{"formula": "N on C's site with added H near the interface of nitrided SiO2 on the polar faces of 4H-SiC", "case": "1.4 Å from interface 1 into the 4H-SiC, Si-face (0001) 4H-SiC in contact with nitrided SiO₂", "xc": "DFT-r2SCAN", "remark": "one site in one model; its depth differs with its charge; not checked against measurements", "E_bind of H (isolated-atom reference, positive = stable against loss of the atom), same charge +1 with and without the atom [eV]": 0.14, "binding energy of H relative to the gas-phase atom (Fermi energy at the valence-band maximum of 4H-SiC, positive if favourable) [eV]": 2.80, "energy released on binding a free H atom with the Fermi level in the middle of the 4H-SiC band gap [eV]": 1.50}